Computed values

| compound | system | method | remark | thermodynamic charge-state transition energy (0/-1) measured from the valence band top of 4H-SiC [eV] | thermodynamic charge-state transition energy (-1/-2) measured from the valence band top of 4H-SiC [eV] |
|---|---|---|---|---|---|
| C on Si's site near the interface of nitrided SiO2 on the polar faces of 4H-SiC | 0.7 Å inside 4H-SiC at interface 1 with nitrided SiO2 (Si face, (0001)) | hybrid DFT (HSE06) | one site in one model; a metastable level; this method missed its lab check | 3.12 | 3.11 |